Computed values

[LDA] In₃TaS₄ (I-43m): elastic modulus C11 = 64.02 GPa, elastic modulus C12 = 14.17 GPa, elastic modulus C44 = -1.53 GPa
[EAM (force field)] AgCu8 (I4/mmm), +1.6% biaxial strain in the (001) plane: min. optical phonon freq. at Γ (imag. as negative) = 59.43 cm^-1
[mBEEF] V2MoRe (F-43m): DOS near E_F (about ±0.2 eV) = 0.476 states/eV per atom, average Fermi velocity = 5.962 10⁵ m/s
[PBEsol on HSE06 bands + SOC] AlBN₂ (R3m), P = 6 GPa: isotropic average of the electron mobility at T = 300 K = 302.4 cm²/(V s), basal-plane electron mobility at 300 K = 249.3 cm²/(V s), mobility of electrons parallel to the c axis at T = 300 K = 408.6 cm²/(V s), Tr(μ_h)/3 at T = 300 K = 44.52 cm²/(V s), μ_h in the basal plane at 300 K = 60.52 cm²/(V s), μ_h along c at 300 K = 12.53 cm²/(V s)